DFT results

LAK + Boltzmann transport with a constant mean free path run on MoSi2-type Ni₂Ta, r2SCAN-optimized geometry (remark: the same calculation in r2SCAN missed its lab check; the lattice has imaginary phonons at 295 K in one or more functionals) finished: apparent carrier conc. n_Hall at 295 K (from magnitude of avg. R_H) = 6.19 ×10²² cm⁻³, ratio of Hall mobility to mean free path (in nm) at 295 K = 0.716 cm2/V·s
ωB97M-V//ωB97X-D3(BJ) run on dipolar dissociation (DD) channel e⁻ + Hf(NCO)₂ → [NCO]⁻ + [Hf(NCO)]⁺ + e⁻ (gas phase) (remark: not checked against measurements; spin-contaminated) finished: thermodynamic energy threshold E_thr at 0 K = 8.55 eV
r²SCAN+rVV10 run on Cl/Ge(001)-(2×1), reaction SiCl2(g) + Cl* → SiCl3* (insertion in a surface bond) at a surface Sn atom next to Ge, surface supercell of 2.56 nm² finished: Si-Sn internuclear distance across the new bond in the optimized product structure = 2.60 Å, Si-Cl internuclear distance across the new bond in the optimized product structure = 2.02 Å
ωB97X-D3(BJ) run on gaseous MoMeF4, name: tetrafluoro(methyl)molybdenum finished: θ_max(F–Mo–F) = 179 °
optB88-vdW//rev-vdW-DF2 run on reaction MoOCl4(g) + 4 SiH3CH3(g) → MoSi2(s) + 2 SiCl2(g) + CO(g) + 15/2 H2(g) + 3 CH3(g) (remark: this method missed its lab check, putting depositions too far uphill) finished: electronic energy of reaction = 8.17 eV, free energy change of the reaction at 200 °C, 1 bar of each gas = 2.10 eV, free energy change of the reaction at 300 °C, 1 bar of each gas = 1.03 eV, free energy change of the reaction at 400 °C, 1 bar of each gas = -0.05 eV
DFT (LDA) run on ZrO₂:Ca (Pca2₁, 3.12% cation-site substitution, 1.56% of O sites vacant for charge balance), (001) thin film under -3% biaxial strain, one quasirandom Zr₃₁CaO₆₃ supercell (remark: not checked against measurements) finished: unit-cell edge length a = 5.058 Å, unit-cell parameter b = 4.869 Å, unit-cell dimension along the c axis = 5.165 Å
LAK on r²SCAN geometries run on InGaZnO₄ (amorphous, low density, 5.53 g/cm³), O atom (bonded to 1 Ga and 2 Zn; 3.39 Å from the defect) at an O vacancy (charge 0; the missing O was bonded to 2 In and 1 Ga; nearest metals Ga at 1.8 Å, In at 1.8 Å, In at 2.7 Å, Ga at 2.9 Å and Zn at 3.3 Å) (remark: such values missed their lab check; a learned potential made the glass) finished: NQCC C_Q for ¹⁷O = 4.29 MHz
r²SCAN+rVV10 run on ZrO₂:Y,Nb (6.25 and 6.25 cat%, respectively) in the monoclinic P21/c phase, -2% biaxial strain relative to the polar phase's (001) plane, lowest-energy orientation for this phase, one Zr₂₈Y₂Nb₂O₆₄ SQS cell (remark: not checked against measurements) finished: mean static dielectric constant at fixed strain = 19.5, static relative permittivity perpendicular to the film plane, strain held fixed, long axis along the normal and twofold axis lying in the plane = 16.4, one third of the trace of the optical dielectric tensor = 4.96, smallest principal component of the clamped static dielectric tensor = 16.1, intermediate principal component of the static permittivity tensor (clamped) = 20.7, highest principal static k value at fixed strain = 21.6
PBE0-D3(BJ)//ωB97X-D3(BJ) run on gas-phase ion-pair formation e⁻ + Ru(CO)3(NCMe) → Ru(CO)2(NCMe)⁻ + CO⁺ + e⁻, NCMe: acetonitrile (remark: not checked against measurements) finished: thermodynamic energy threshold E_thr at 0 K = 14.81 eV
PBE0-D3(BJ)/SMD//B3LYP-D4 run on aqueous cleavage of the Si-Si bond of SiH3-SiH3 (a cluster model of silicon) by HO2⁻ (keeping its O-O bond), 3 additional explicit H₂O, etchant at 1 mol L⁻¹, associative reaction path (remark: this method missed its lab check) finished: complexation free energy at 25 °C (reactant complex minus separated reactants) = 28.5 kJ mol⁻¹, ΔG‡(TS1) vs. separated reactants (Si–O formation, 25 °C) = 30.9 kJ mol⁻¹, G(first intermediate, adduct) − G(separated reactants) at 25 °C = 23.5 kJ mol⁻¹, Gibbs energy of the 2nd intermediate with respect to the infinitely separated reactants at 25 °C (bond ruptured, new group attached to the centre) = 51.8 kJ mol⁻¹, G_rel of the 3rd TS (2 H transfers, T = 25 °C, separated reactants as reference) = 63.6 kJ mol⁻¹, free energy of the product complex with respect to the isolated reactants at 25 °C = -44.9 kJ mol⁻¹
scalar-relativistic Hartree-Fock run on single gas-phase pair of neutral Rh and Lu atoms, state: lowest found, energy reference: free atoms (remark: not checked against measurements) finished: pair interaction energy at an interatomic distance of 0.8 Å = 611.3 eV, pair interaction energy at an interatomic distance of 0.9 Å = 358.5 eV, pair interaction energy at an interatomic distance of 1 Å = 213.6 eV, pair interaction energy at an interatomic distance of 1.1 Å = 129.4 eV, pair interaction energy at an interatomic distance of 1.2 Å = 79.01 eV, pair interaction energy at an interatomic distance of 1.3 Å = 48.13 eV
DFT-HSE06 run on free-standing 2H-MoS₂ monolayer with Mg at the Mo site (remark: such sites, shapes and spins missed their lab check) finished: N_↑ − N_↓ (q = +1) = 1 Bohr magnetons, distance from Mg to the nearest S atom, charge state q = +1 = 2.51 Å, Mg Bader charge, charge state +1 = 1.67 e, distance from Mg to the nearest S atom, charge state q = 0 = 2.49 Å, Mg Bader charge, charge state 0 = 1.68 e, distance from Mg to the nearest S atom, charge state q = -1 = 2.50 Å
r²SCAN+rVV10 run on SnS monolayer (SnS structure type), zigzag-direction strain of -2%, laterally clamped, geometry optimization from a polar state (remark: not checked against measurements) finished: d_min(Sn–S) for Sn with CN = 5 = 2.58 Å, longest Sn–S bond distance at the 5-coordinate Sn site = 3.27 Å
transition-state theory on optB88-vdW//r²SCAN+rVV10 run on Cu native-oxide surrogate, Cu₂O(100) with 5.6 bridging OH per square nanometer, reaction [C2H3O2]* + Hf(NMe2)4 → NMe2* + [C2H3O2]Hf(NMe2)3* (Hf(NMe2)4 = tetrakis(dimethylamido)hafnium) at a full inhibitor layer of acetic acid (bound by AcOH + OH* → C2H3O2* + H2O; 5.6 per nm²), less one molecule per cell,, surface cell area 1.43 nm², p = 10 Pa (remark: not checked against measurements; from a constrained structure, not a true saddle; in the adsorbed product the ligand only bridges to the surface; other bonds change too; the product can fall back, so it assumes a further step that takes 1 s; the top lies beyond the product, and no barrier on the way was located; with estimated vibrations) finished: log10 of the net rate per site in s⁻¹ at 350 °C, ignoring competing reactions = -19.1
DFT-HSE06 run on monoclinic (P21/c) ZrO2 with Y on 18.8% of the cation sites and compensating vacancies on 4.69% of the O sites, stress-free, one quasi-random Zr26Y6O61 cell (remark: not checked against measurements) finished: calculated E_g (counting any defect levels) = 5.2 eV
r²SCAN ΔSCF on r²SCAN+rVV10 geometries run on pristine Ru(0001), C atom (in C13H17HfO; bonded to 3 H and O) of reacted Hf(MeCp)2Me(OMe) (split into C13H17HfO (on Ru) and CH3 (on Ru)), surface concentration Γ = 0.63 nm⁻² (remark: its lab check passed, but had no case like this; other products may be lower) finished: Fermi-referenced C 1s XPS binding energy calibrated to a single measured peak = 286.21 eV
RPBE run on junction of (110)-oriented bcc tungsten with (001)-oriented C49-phase ZrSi₂, bottom-to-top order, 12:3 surface-cell match, maximum strain 2.2%, 17° twist between close-packed rows of successive crystals (remark: the same calculation in r2SCAN missed its lab check; an idealized interface) finished: work of adhesion between lower tungsten and upper ZrSi₂ = 3.16 J/m2
DFT-r2SCAN run on a-InZnO (In:Zn = 5:1), In atom (bonded to 5 O; to 6 O without the defect; 2.32 Å from the defect) at an O vacancy (charge +2; the missing O was bonded to 4 In; nearest metals In at 2.1 Å, In at 2.2 Å, In at 2.3 Å, In at 2.3 Å and In at 3.4 Å) (remark: not checked against measurements; a learned potential made the glass; includes a lasting rearrangement of the glass; without the cell's charged background, about 0.2 eV higher per unit of positive charge; with the core hole its sign may differ) finished: ΔE_B(In 1s, initial state) with respect to the pristine-film In average = 0.20 eV, change in the atom's initial-state In 1s binding energy on introducing the defect = 0.23 eV
r²SCAN ΔSCF on r²SCAN+rVV10 geometries run on clean RuAl(110) surface, F atom (bonded to Al of the surface) of reacted SF4 (split into FS (on Ru), F (on Al) and 2 × F (on Al and Ru)), surface concentration Γ = 1.00 nm⁻² (remark: its lab check passed, but had no case like this; other products may be lower) finished: Fermi-referenced F 1s XPS binding energy calibrated to a single measured peak = 684.02 eV
r²SCAN with half a core hole run on amorphous In-Ga-Zn oxide (In:Ga:Zn = 2:1:2), random O atom, defect-free (remark: such values missed their lab check; a learned potential made the glass) finished: 1σ scatter in the centre of gravity of the oxygen K-edge absorption among 32 sites = 0.38 eV, centroid of the O K-edge X-ray absorption spectrum from 528 to 548 eV, broadened by 1 eV, aligned to the experimental peak of ZnO and averaged over the 4 O sites coordinated by 2 Ga and 1 Zn = 539.19 eV, centroid of the O K-edge X-ray absorption spectrum from 528 to 548 eV, broadened by 1 eV, aligned to the experimental peak of ZnO and averaged over the 3 O sites coordinated by 1 Ga and 3 Zn = 538.96 eV, centroid of the O K-edge X-ray absorption spectrum from 528 to 548 eV, broadened by 1 eV, aligned to the experimental peak of ZnO and averaged over the 5 O sites coordinated by 2 In and 2 Zn = 538.58 eV, centroid of the O K-edge X-ray absorption spectrum from 528 to 548 eV, broadened by 1 eV, aligned to the experimental peak of ZnO and averaged over the 4 O sites coordinated by 3 In and 1 Zn = 538.41 eV, intensity-weighted mean energy of O K-edge absorption in the 528–548 eV range, averaged over the 4 sites where the absorber bonds to 1 In, 1 Ga and 1 Zn, with spectra broadened by 1 eV and calibrated to the measured peak of ZnO = 538.81 eV
rev-vdW-DF2 on r²SCAN+rVV10 geometries run on In single atom on defective free-standing 1H-WSe₂ monolayer with one missing W atom (remark: not checked against measurements; leaving the opening costs more) finished: through-sheet diffusion barrier from the deepest site = 1.35 eV
rev-vdW-DF2 run on C in place of one Si atom in the top plane of the Ni/Si-terminated NiSi(010) surface, axes b < a < c finished: h_C above the clean-surface top atomic plane = -0.51 Å, C displacement from the ideal lattice site = 0.59 Å, C–Ni nearest-neighbour distance = 1.88 Å, net charge on carbon (Bader partitioning) = -0.64 e, maximum relaxation distance of any host atom = 0.28 Å
transition-state theory on ωB97M-V//r²SCAN+rVV10 run on amorphous SiO₂ with 4.1 OH/nm², reaction O-[C5H13O2Si]* + HfI4 → O-HfI3* + [C5H13O2Si]I at a full inhibitor layer of trimethoxy(propyl)silane (bound by Si(nPr)(OMe)3 + H* → SiC5H13O2* + CH4O; 2.8 per nm²), less one molecule per cell,, surface cell area 1.45 nm², p = 10 Pa (remark: not checked against measurements; one patch of a glass that a learned potential made; the slab has a lower form; with estimated vibrations) finished: log10 of the net rate per site in s⁻¹ at 150 °C, ignoring competing reactions = -13.0, log10 of the net rate per site in s⁻¹ at 250 °C, ignoring competing reactions = -8.0, log10 of the net rate per site in s⁻¹ at 350 °C, ignoring competing reactions = -5.1
DFT-r2SCAN run on In-Ga-Zn oxide (amorphous, 1:1:2 metal atomic ratio), O atom (bonded to 1 In and 2 Zn; 3.13 Å from the defect) at interstitial H (charge -1; as H on metal; nearest metals Zn at 1.7 Å, Zn at 1.7 Å, Zn at 2.7 Å, In at 2.9 Å and Zn at 3.0 Å) (remark: such values missed their lab check; a learned potential made the glass; usually not the lowest form at this charge) finished: NQCC C_Q for ¹⁷O = 4.94 MHz, electric field gradient asymmetry parameter = 0.61
DFT-HSE06 run on monoclinic HfO2 [P21/c], B on Hf's site, charge +1, spin 1, about C1 symmetry, nucleus: B with 3 O at 1.36 to 1.40 Å and 1 Hf at 2.55 Å, part of the defect, 3.08 Å from the atom with the most spin (remark: a lower, rearranged state exists; in a test radical the isotropic part was over 25% off the all-electron value) finished: isotropic ¹¹B hyperfine coupling constant = -0.18 MHz, dipolar hyperfine coupling T of ¹¹B (A∥ = a_iso + 2T) = -0.33 MHz
HSE06 (partly with r²SCAN force constants) + T-matrix and Boltzmann transport run on zinc-blende Ge₀.₅Si₀.₅, point defect Nb_Ge, chemically ordered cell, net defect charge +1, Nb relaxes away from the substitutional site, carrier scattering of phonons omitted (remark: the same calculation in r2SCAN missed its lab check on dopants that give free carriers; from a small supercell, whose images affect the defect strongly; the real, disordered material conducts heat much less well) finished: n_defect for a 10% reduction in κ_L at 300 K = 3.2e+18 cm⁻³, n_defect for a 50% reduction in κ_L at 300 K = 4.3e+19 cm⁻³
B2GP-PLYP-D3(BJ)//ωB97X-D3(BJ) run on process e⁻ + Si₃Cl₈ → Si(SiCl₃)Cl₂⁻ + SiCl₃ (DEA, gas phase), parent molecule: octachlorotrisilane (remark: not checked against measurements) finished: thermodynamic energy threshold E_thr at 0 K = 0.17 eV
LAK on r²SCAN geometries run on amorphous In-Ga-Zn oxide (In:Ga:Zn = 3:1:2), O atom (bonded to 1 In, 2 Ga and 1 Zn; 3.79 Å from the defect) at interstitial H (charge -1; as a hydroxyl; nearest metals In at 2.6 Å, In at 2.6 Å, Ga at 2.7 Å, Zn at 2.8 Å and In at 3.1 Å) (remark: such values missed their lab check; a learned potential made the glass; it may ionize in a larger cell; metals trap two of the electrons, and in HSE06 such forms are almost never as stable as charge +1) finished: NQCC C_Q for ¹⁷O = -3.60 MHz
r²SCAN + spin-orbit coupling run on NbS [P6̄m2] (remark: not checked against measurements) finished: square of the intraband plasma energy along the a axis = 30.1 eV², squared Drude plasma frequency (ħω_p)² along c = 50.7 eV²
rev-vdW-DF2 run on a bilayer of α-In2Se3-type Ga2S3 (fourfold side down) on α-In2Se3-type Ga2S3 (fourfold side up) sliding from AcBbA BcCaB to AcBbA CaAbC stacking, sites lettered from the bottom, anions in capitals (remark: not checked against measurements; sensitive to the choice of valence shells) finished: shear DW energy (FK model) = 0.651 eV/nm, tensile-type domain boundary energy (Frenkel-Kontorova) = 1.196 eV/nm, domain wall width w_tensile (FK model) = 7.46 nm
DFT-r2SCAN run on In-Ga-Zn oxide (amorphous, 1:3:6 metal atomic ratio), O atom (bonded to 1 In, 1 Ga and 2 Zn; 3.55 Å from the defect) at interstitial H (charge +1; as a hydroxyl; nearest metals Ga at 2.4 Å, In at 2.6 Å, In at 2.6 Å, Zn at 2.7 Å and Zn at 2.9 Å) (remark: such values missed their lab check; a learned potential made the glass) finished: NQCC C_Q for ¹⁷O = -2.55 MHz, electric field gradient asymmetry parameter = 0.29
DFT-r2SCAN run on amorphous In-Ga-Zn oxide (In:Ga:Zn = 4:2:3), O atom (bonded to 3 In; 2.62 Å from the defect) at an O vacancy holding one H (charge +1; as H on metal; the missing O was bonded to 2 In and 2 Ga; nearest metals Ga at 1.8 Å, Ga at 2.1 Å, In at 2.5 Å, In at 2.5 Å and Zn at 3.2 Å) (remark: not checked against measurements; a learned potential made the glass; without the cell's charged background, about 0.2 eV higher per unit of positive charge; with the core hole its sign may differ) finished: ΔE_B(O 1s, initial state) with respect to the pristine-film O average = 0.00 eV, change in the atom's initial-state O 1s binding energy on introducing the defect = 0.08 eV